r²SCAN+SOC predicts that C$_{4}$H$_{7}$BrINS$_{2}$ [Cc] has a spin splitting ΔE$_{VB}$ of 12 meV, a linear-in-k valence-band spin-splitting parameter of 0.11 eV Å, a spin-splitting energy ΔE (CB) of 9 meV and a k-linear conduction-band spin-splitting coefficient of 0.07 eV Å. r²SCAN+SOC gives C$_{15}$H$_{9}$F$_{3}$O$_{2}$ [P2$_{1}$] a spin splitting ΔE$_{VB}$ of 0.00 meV and a spin-splitting energy ΔE (CB) of 0.00 meV. r²SCAN+SOC gives SiTe (silicon monotelluride) [Cm] a spin splitting ΔE$_{VB}$ of 6 meV and a spin-splitting energy ΔE (CB) of 63 meV. r²SCAN+SOC predicts that Ag$_{4}$HfTe$_{4}$ [I$\bar{4}$2m] has a spin splitting ΔE$_{VB}$ of 160 meV, a linear-in-k valence-band spin-splitting parameter of 1.1 eV Å and a spin-splitting energy ΔE (CB) of 43 meV. r²SCAN+SOC gives K4Ti2(PO4)F9 [P21/c] a spin splitting ΔE$_{VB}$ of 0.00 meV, a linear-in-k valence-band spin-splitting parameter of 0.00 eV Å, a spin-splitting energy ΔE (CB) of 0.00 meV and a k-linear conduction-band spin-splitting coefficient of 0.00 eV Å. r²SCAN+SOC gives C16H16N2O4Se [C2/c] a spin splitting ΔE$_{VB}$ of 0.00 meV, a linear-in-k valence-band spin-splitting parameter of 0.00 eV Å, a spin-splitting energy ΔE (CB) of 0.00 meV and a k-linear conduction-band spin-splitting coefficient of 0.00 eV Å. r²SCAN+SOC predicts that LaTiO2N [P21] has a spin splitting ΔE$_{VB}$ of 0.00 meV and a spin-splitting energy ΔE (CB) of 2 meV. r²SCAN+SOC predicts that HP$_{5}$Sr$_{8}$ [I$\bar{4}$] has a spin splitting ΔE$_{VB}$ of 0.00 meV and a spin-splitting energy ΔE (CB) of 0.00 meV. r²SCAN+SOC gives AsNaO8V2 [No. 12] a spin splitting ΔE$_{VB}$ of 0.00 meV, a linear-in-k valence-band spin-splitting parameter of 0.00 eV Å, a spin-splitting energy ΔE (CB) of 0.00 meV and a k-linear conduction-band spin-splitting coefficient of 0.00 eV Å. r²SCAN+SOC predicts that ZnB2C8N8 [P-3m1] has a spin splitting ΔE$_{VB}$ of 0.00 meV, a linear-in-k valence-band spin-splitting parameter of 0.00 eV Å, a spin-splitting energy ΔE (CB) of 0.00 meV and a k-linear conduction-band spin-splitting coefficient of 0.00 eV Å. r²SCAN+SOC predicts that BaSrH2F6 [C2/c] has a spin splitting ΔE$_{VB}$ of 0.00 meV, a linear-in-k valence-band spin-splitting parameter of 0.00 eV Å, a spin-splitting energy ΔE (CB) of 0.00 meV and a k-linear conduction-band spin-splitting coefficient of 0.00 eV Å. r²SCAN+SOC predicts that Cl$_{4}$Fr$_{2}$Ge [I4/mmm] has a spin splitting ΔE$_{VB}$ of 0.00 meV, a linear-in-k valence-band spin-splitting parameter of 0.00 eV Å, a spin-splitting energy ΔE (CB) of 0.00 meV and a k-linear conduction-band spin-splitting coefficient of 0.00 eV Å. r²SCAN+SOC predicts that Be(NH3)4Cl2 [Pna21] has a spin splitting ΔE$_{VB}$ of 0.00 meV and a spin-splitting energy ΔE (CB) of 0.00 meV. r²SCAN+SOC gives ordered Sr$_{0.5}$Ca$_{0.5}$P [P$\bar{6}$2m] a spin splitting ΔE$_{VB}$ of 0.00 meV and a spin-splitting energy ΔE (CB) of 0.00 meV. r²SCAN+SOC gives Ag$_{5}$Cl$_{6}$K [C2/m] a spin splitting ΔE$_{VB}$ of 0.00 meV, a linear-in-k valence-band spin-splitting parameter of 0.00 eV Å, a spin-splitting energy ΔE (CB) of 0.00 meV and a k-linear conduction-band spin-splitting coefficient of 0.00 eV Å. r²SCAN+SOC gives Ir$_{2}$PdS$_{4}$ [Pnma] a spin splitting ΔE$_{VB}$ of 0.00 meV, a linear-in-k valence-band spin-splitting parameter of 0.00 eV Å, a spin-splitting energy ΔE (CB) of 0.00 meV and a k-linear conduction-band spin-splitting coefficient of 0.00 eV Å. r²SCAN+SOC gives C15H15ClCuN3 [Cmc21] a spin splitting ΔE$_{VB}$ of 10 meV and a spin-splitting energy ΔE (CB) of 0.00 meV. r²SCAN+SOC predicts that K$_{2}$O$_{3}$Zn$_{2}$ [C2/m] has a spin splitting ΔE$_{VB}$ of 0.00 meV, a linear-in-k valence-band spin-splitting parameter of 0.00 eV Å, a spin-splitting energy ΔE (CB) of 0.00 meV and a k-linear conduction-band spin-splitting coefficient of 0.00 eV Å. r²SCAN+SOC predicts that In$_{2}$Se$_{2}$Te$_{2}$Zn [C2] has a spin splitting ΔE$_{VB}$ of 0.00 meV, a linear-in-k valence-band spin-splitting parameter of 0.27 eV Å, a spin-splitting energy ΔE (CB) of 0.00 meV and a k-linear conduction-band spin-splitting coefficient of 0.24 eV Å. r²SCAN+SOC predicts that Ruddlesden-Popper rubidium tetrachlorocadmate has a spin splitting ΔE$_{VB}$ of 0.00 meV, a linear-in-k valence-band spin-splitting parameter of 0.00 eV Å, a spin-splitting energy ΔE (CB) of 0.00 meV and a k-linear conduction-band spin-splitting coefficient of 0.00 eV Å. r²SCAN+SOC predicts that AuCuS$_{2}$Se$_{2}$ [P2$_{1}$/m] has a spin splitting ΔE$_{VB}$ of 0.00 meV, a linear-in-k valence-band spin-splitting parameter of 0.00 eV Å, a spin-splitting energy ΔE (CB) of 0.00 meV and a k-linear conduction-band spin-splitting coefficient of 0.00 eV Å. r²SCAN+SOC predicts that I$_{6}$Rb$_{5}$Tl [C2/m] has a spin splitting ΔE$_{VB}$ of 0.00 meV, a linear-in-k valence-band spin-splitting parameter of 0.00 eV Å, a spin-splitting energy ΔE (CB) of 0.00 meV and a k-linear conduction-band spin-splitting coefficient of 0.00 eV Å. r²SCAN+SOC gives BaZrO$_{3}$ (barium zirconate) [Imma] a spin splitting ΔE$_{VB}$ of 0.00 meV, a linear-in-k valence-band spin-splitting parameter of 0.00 eV Å, a Δ$_{SO}$ (conduction band) of 0.083 eV, a spin-splitting energy ΔE (CB) of 0.00 meV and a k-linear conduction-band spin-splitting coefficient of 0.00 eV Å. r²SCAN+SOC gives CaYCuTe3 [Cmcm] a spin splitting ΔE$_{VB}$ of 0.00 meV, a linear-in-k valence-band spin-splitting parameter of 0.00 eV Å, a spin-splitting energy ΔE (CB) of 0.00 meV and a k-linear conduction-band spin-splitting coefficient of 0.00 eV Å.